We ran r²SCAN molecular dynamics on one impact of a neutral 75 eV Ar atom on fluorinated m-HfO2(-111) (18.3 F/nm²) (normally incident, aimed 1.14 Å from F at height 1.0 Å and 1.30 Å from Hf at depth 0.5 Å, substrate temperature 0 K, depths relative to the highest substrate atom, negative above it) (remark: one trajectory, not a mean) and found that its kinetic energy (KE) of the bombarding particle after 0.7 fs is 75.02 eV, its kinetic energy (KE) of the bombarding particle after 4.1 fs is 74.91 eV, its kinetic energy (KE) of the bombarding particle after 7.5 fs is 73.67 eV, its kinetic energy (KE) of the bombarding particle after 11 fs is 67.28 eV, its kinetic energy (KE) of the bombarding particle after 14.7 fs is 56.93 eV and its kinetic energy (KE) of the bombarding particle after 18.8 fs is 48.73 eV.